crystal  symmetry  system  functional  remark  result
ruthenium  P6_3/mmc, hexagonal  (0001) cleavage with Cr replacing Ru atoms at the fracture plane, 3.95 Cr atoms/nm² (1 per 4 primitive surface cells), charge-neutral supercell, cleaved between atomic layers 2.13 Å apart  r2SCAN+rVV10 on r2SCAN geometries  not checked against measurements; r2SCAN probably overstates the clean faces' magnetism  energy per unit cross-sectional area to cleave into two relaxed surfaces 6.38 J m-2
titanium dioxide  I4_1/amd, tetragonal  brittle cleavage parallel to the (101) crystallographic plane, anatase structure, cleaved between atomic planes 1.18 Å apart, O-terminated on both faces  HSE06 on r2SCAN geometries  not checked against measurements; may depend on the slab's thickness  relaxed work of separation W_sep in the 1×1 surface cell (both surfaces combined) 1.237 J m-2
zirconium disilicide  Cmcm, orthorhombic  brittle cleavage parallel to the (010) crystallographic plane, C49 structure, axes c < a < b, a cut that shares one atomic plane's atoms between the two sides, with Si outermost on both sides  PBEsol on rescaled r2SCAN geometries  not checked against measurements  relaxed work of separation W_sep in the 1×1 surface cell (both surfaces combined) 4.00 J m-2
boron nitride  F-43m, cubic  brittle cleavage parallel to the (111) crystallographic plane, separated into stepped faces in a 5.11 Å by 5.11 Å, 60° simulation cell  HSE06 on r2SCAN geometries  not checked against measurements; may depend on the slab's thickness; the slab has begun to turn into another phase  relaxed work of separation W_sep for the lowest-energy structure found with r2SCAN (both surfaces combined) 8.79 J m-2
bismuth  R-3m, rhombohedral  brittle cleavage parallel to the (11-20) crystallographic plane, A7 crystal structure, cut where the interlayer distance is 2.27 Å  DFT (r2SCAN)  not checked against measurements; may depend on the slab's thickness  relaxed work of separation W_sep in the 1×1 surface cell (both surfaces combined) 0.970 J m-2
rhodium  Fm-3m, cubic  (111) cleavage with Y replacing Rh atoms at the fracture plane, 4.0 Y atoms/nm² (1 per 4 primitive surface cells), charge-neutral supercell, cleaved between atomic layers 2.19 Å apart  RPBE on rescaled r2SCAN geometries  not checked against measurements; may be of another magnetic state  energy per unit cross-sectional area to cleave into two relaxed surfaces 2.94 J m-2
iridium  Fm-3m, cubic  (111) cleavage with Cr replacing Ir atoms at the fracture plane, 3.91 Cr atoms/nm² (1 per 4 primitive surface cells), charge-neutral supercell, cleaved between atomic layers 2.22 Å apart  RPBE on rescaled r2SCAN geometries  not checked against measurements  energy per unit cross-sectional area to cleave into two relaxed surfaces 4.41 J m-2
ScN  Fm-3m  cleavage on the (110) plane, cut between atomic planes 1.59 Å apart, with Sc and N outermost on both sides  DFT (r2SCAN)  not checked against measurements  relaxed work of separation W_sep in the 1×1 surface cell (both surfaces combined) 5.91 J m-2; ideal work of separation W_sep to create two unrelaxed surfaces 6.68 J m-2; peak tensile stress in unrelaxed cleavage 42.0 GPa; crack opening at the maximum of the traction–separation curve 0.6 Å; rigid decohesion energy per bond crossing the cleavage plane 1.49 eV
dimolybdenum carbide  Pbcn, orthorhombic  brittle cleavage parallel to the (100) crystallographic plane, ζ-Fe2N-type (a < c < b), cleaved within a layer whose atoms are divided between the two surfaces, C termination on both  r2SCAN+rVV10 on r2SCAN geometries  not checked against measurements  relaxed work of separation W_sep in the 1×1 surface cell (both surfaces combined) 6.91 J m-2
zinc selenide  F-43m, cubic  brittle cleavage parallel to the (111) crystallographic plane, fracture surfaces ending in Zn and Se layers respectively, originally 2.45 Å apart  HSE06 on r2SCAN geometries  not checked against measurements; may depend on the slab's thickness  relaxed work of separation W_sep in the 1×1 surface cell (both surfaces combined) 2.60 J m-2
osmium  P6_3/mmc, hexagonal  brittle cleavage parallel to the (10-10) crystallographic plane, fracture between adjacent planes of atoms initially 1.58 Å apart  r2SCAN+rVV10 on r2SCAN geometries  not checked against measurements; r2SCAN probably overstates the clean faces' magnetism  relaxed work of separation W_sep in the 1×1 surface cell (both surfaces combined) 8.22 J m-2; ideal work of separation W_sep to create two unrelaxed surfaces 8.56 J m-2; maximum traction under rigid separation (estimated at the r2SCAN peak-traction opening) 58.0 GPa
titanium monosilicide  Pnma, orthorhombic  brittle cleavage parallel to the (100) crystallographic plane, FeB-type structure, axes b < c < a, with a stepped cut in a cell of 4.99 × 7.26 Å  r2SCAN+rVV10 on r2SCAN geometries  not checked against measurements; r2SCAN probably overstates the clean faces' magnetism  relaxed work of separation W_sep for the lowest-energy structure found with r2SCAN (both surfaces combined) 5.25 J m-2
antimony  R-3m, rhombohedral  brittle cleavage parallel to the (0001) crystallographic plane, A7 crystal structure, cut where the interlayer distance is 2.37 Å  DFT (r2SCAN)  not checked against measurements  relaxed work of separation W_sep in the 1×1 surface cell (both surfaces combined) 0.298 J m-2; ideal work of separation W_sep to create two unrelaxed surfaces 0.298 J m-2; peak tensile stress in unrelaxed cleavage 1.53 GPa; crack opening at the maximum of the traction–separation curve 0.6 Å; rigid decohesion energy per bond crossing the cleavage plane 0.10 eV
palladium silicide  P-62m, hexagonal  brittle cleavage parallel to the (10-10) crystallographic plane, isotypic with Fe2P, fracture between layers 1.49 Å apart, one face exposing Pd and Si, the other exposing Pd  DFT (r2SCAN)  not checked against measurements; may depend on the slab's thickness; the slab may have begun to change phase, so it may depend on the thickness  relaxed work of separation W_sep in the 1×1 surface cell (both surfaces combined) 3.09 J m-2
Re  P63/mmc  cleavage on the (10-10) plane, cut between atomic planes 1.59 Å apart  r2SCAN+rVV10 on r2SCAN geometries  not checked against measurements; in r2SCAN the structure is unstable, or nearly so, even before it's strained  relaxed work of separation W_sep in the 1×1 surface cell (both surfaces combined) 7.06 J m-2; ideal work of separation W_sep to create two unrelaxed surfaces 7.34 J m-2; maximum traction under rigid separation (estimated at the r2SCAN peak-traction opening) 44.2 GPa
MoP  P-6m2  cleavage on the (10-10) plane, WC-type structure, cut between atomic planes 1.87 Å apart, with P outermost on one side and Mo on the other, reconstructed in a cell of 6.36 × 6.47 Å  DFT (r2SCAN)  not checked against measurements; r2SCAN probably overstates the clean faces' magnetism  relaxed work of separation W_sep for the lowest-energy structure found with r2SCAN (both surfaces combined) 4.04 J m-2